DFT results

RPBE ΔSCF on r2SCAN+rVV10 geometries gives an F atom (in F3Si; bonded to Si; one of 3 alike) of reacted SiF4 (split into F3Si (on O) and F (on Mo)) on 0.5 ML O(3-fold hollow)/Mo(110)-(2×1) (at a coverage of 0.89/nm²) (remark: its lab check passed, but had no case like this; other products may be lower) a F 1s core-electron binding energy (CEBE) from EF on a scale anchored to one measured line of 687.17 eV.

LC-ωPBE-D3(BJ)/SMD//B3LYP-D4 predicts that the Y–O scission reaction between H3PO4 and a water-solvated yttrium silicate cluster (Y(OH)2(H2O)-OSi(OH)3) (3 additional explicit H₂O, etchant at 1 mol L⁻¹, path starting with binding of the new group at the metal center) (remark: this method missed its lab check; in ωB97M-V/SMD it lies below a neighboring minimum, so is no barrier from that side; includes the metal's uptake of water; the metal may hold too few waters; forms with a further bridge, which can be much lower, were left out) has a free energy at 25 °C of the third activated complex (cleavage of the Y-O bond) with the separated reactants taken as zero of -104.6 kJ mol⁻¹.

LAK on r2SCAN geometries predicts that an O atom (bonded to 1 Ga and 3 Zn; 2.62 Å from the defect) at an O vacancy holding one H (charge -1; as H on metal; the missing O was bonded to 1 In, 1 Ga and 2 Zn; nearest metals Ga at 1.7 Å, Zn at 2.0 Å, Zn at 2.4 Å, In at 3.1 Å and Ga at 3.2 Å) in InGaZnO4 in the amorphous state (remark: such values missed their lab check; a learned potential made the glass; it may ionize in a larger cell; metals trap two of the electrons, and in HSE06 such forms are almost never as stable as charge +1; the sign means little, as η is near 1) has a C_Q(¹⁷O) of -1.59 MHz.

r²SCAN gives Ru diffusion via vacancies in hexagonal hafnium diboride in P6/mmm (substituting for Hf, as a complex with a vacant Hf site) (remark: not checked against measurements; a lower path may be missing; activation energies built on it missed their lab check) an in-plane migration barrier, (001) plane of 5.43 eV and an energy of the highest solute–vacancy exchange transition state above the lowest-energy solute–vacancy pair of 3.71 eV.

r2SCAN+rVV10 gives Al/1H-WS2 free-standing monolayer with one S2 double vacancy, both S atoms of a column removed (one Al atom) (adatom at its adsorption site, supercell with 79 sheet atoms) a highest occupied level relative to vacuum on the atom side of -5.39 eV and an energy of the lowest unoccupied state referenced to the atom-side vacuum level of -4.63 eV.

PBEsol ΔSCF on r2SCAN+rVV10 geometries gives an F atom (in C2F3O2; bonded to C, and to Al of the surface) of reacted CF3COOH (split into C2F3O2 (on Al) and H (on O)) on clean (0001) face of Al2O3 in the alpha phase (at a coverage of 0.73/nm²) (remark: not checked against measurements; other products may be lower) a chemical shift ΔEb of the fluorine 1s binding energy relative to fluorine bonded to carbon in CF3COOH vapour of -0.95 eV.

PBEsol ΔSCF on r2SCAN+rVV10 geometries gives an F atom (in C2F3O2; bonded to C, and to Zr of the surface) of reacted CF3COOH (split into C2F3O2 (on Zr) and H (on O)) on hydroxylated monoclinic ZrO2 (-111) facet with 4.5 μ-OH groups per nm² (at a coverage of 0.75/nm²) (remark: not checked against measurements; other products may be lower) a chemical shift ΔEb of the fluorine 1s binding energy relative to fluorine bonded to carbon in CF3COOH vapour of -1.49 eV.

RPBE//r2SCAN+rVV10 predicts that the reaction Al(Me2amd)* + F* + H(Me2amd)(g) → Al(Me2amd)2* + HF(g) (Me2amd = N,N'-dimethylacetamidinate) at a top Al atom (originally bonded to 5 F) on AlF3 (amorphous) (1.39 nm² surface cell) (remark: not checked against measurements; one site of one small amorphous model) has an energy change on ligand uptake of 1.20 eV.

PBEsol gives orthorhombic Ge7 Re3 in Cmcm (r2SCAN-optimized geometry with lattice parameters a < b < c) a ⟨vF⟩ of 2.62 ×10⁵ m/s.

LAK on r2SCAN geometries predicts that a Zn atom (bonded to 4 O; 3.77 Å from the defect) at an O vacancy (charge +2; the missing O was bonded to 1 Ga and 3 Zn; nearest metals Ga at 2.5 Å, Zn at 2.6 Å, Zn at 2.7 Å, Zn at 2.8 Å and Ga at 3.6 Å) in amorphous gallium-zinc oxide (1:1 Ga:Zn) (remark: such values missed their lab check; a learned potential made the glass; includes a lasting rearrangement of the glass) has a nuclear quadrupole coupling constant C_Q of ⁶⁷Zn of -32.1 MHz.

optB88-vdW//rev-vdW-DF2 predicts that splitting of chemisorbed CH3NH2 into adsorbed CH2NH2 and a hydrogen adatom on Si-terminated CoSi2(111) (remark: the same calculation in rev-vdW-DF2 missed its lab check) has an ETS − EIS, with the adsorbed reactant as initial state of 1.56 eV and a transition-state level on the energy profile, with the gas-phase reactant as zero of 0.42 eV.

ωB97M-V/SMD//B3LYP-D4 gives the transition state in the aqueous cleavage of the Zr-N bond of Zr(OH)3-NH2 (a cluster model of the oxidised surface of a nitride of Zr) by OH⁻ (3 further explicit waters, etchant at 1 mol/L, hydrolysis; at this point: Zr-N breaks) a Wiberg bond index of the Zr–N bond to the leaving group of 0.09, an intrinsic atomic orbital (IAO) charge on the Zr center of 1.70 e and a charge of the departing N atom in the intrinsic atomic orbital basis of -0.85 e.

r²SCAN gives a Si dangling bond (backed by two Si and one Ge, a centre of the Pb family) near the interface of SiO2 layer on Si0.75Ge0.25(001) strained to match silicon in-plane (0.9 Å into the Si0.75Ge0.25 from interface 1, total charge 0, reaction: Si-H → bare Si + H in a nearby bond) (remark: one path at one site in one model; the products have a lower arrangement; the same calculation in HSE06 missed its lab check) an energy change of the reaction (products minus reactants) of 1.93 eV.

r2SCAN-D4/SMD//B3LYP-D4 predicts that the aqueous cleavage of the Si-O bond of Si(CH3)2(OH)-OSi(OH)3 (a cluster model of a low-k organosilicate) by water (3 further explicit waters, in pure water, a second alternative to the lowest path found, associative path) (remark: this method missed its lab check) has an overall free-energy barrier ΔG‡ (25 °C, largest climb from the reactants or any earlier minimum) of 138.4 kJ mol⁻¹.

r2SCAN-D4//ωB97X-D3(BJ) predicts that the bimolecular gas-phase insertion step SiF2 + MoOF4 → MoO(SiF3)F3 (remark: the same calculation in ωB97M-V missed its lab check on transition metals' reaction enthalpies) has a heat of reaction ΔH at 298 K of -175.8 kJ mol⁻¹.

transition-state theory on r2SCAN+rVV10 predicts that the reaction O-H* + Ge2H6 → O-GeH2(GeH3)* + H2 on SiOCH, modeled as methylated amorphous SiO2 with 2.8 Si-CH3 and 1.4 OH per nm² (supercell area 1.45 nm², p_gas = 10 Pa) (remark: this method missed its lab check on sticking probabilities; one patch of a glass that a learned potential made; the slab may have a lower form) has an Arrhenius activation energy of the reaction from the adsorbed state at 250 °C of 1.84 eV, a log10 A (s⁻¹), reaction from the adsorbed state, 250 °C of 11.8, a log10 of the surface reaction rate constant relative to the adsorbed state, k in s⁻¹, T = 250 °C of -5.9, a log10 of the reverse rate constant in s⁻¹ at 250 °C of -8.1 and a log10 of the probability of reaction per gas-surface collision at 250 °C of -18.6.